1. bare (110)-oriented tungsten surface, surface W atom (bonded to 10 W, and to 2 C of the adsorbate; 0.2 Å above the adsorbate-free surface's top heavy atom) beside intact adsorbed HfCp(NMe2)3, adsorbed at a surface density of 0.88 × 10¹⁴ per cm²: r2SCAN on r2SCAN+rVV10 geometries (remark: partly dissociated, with a bond stretched by over 18%) ground-state QTAIM charge of W 0.23 e, final-state partial charge on W from Bader analysis, including the charge of the core hole -0.33 e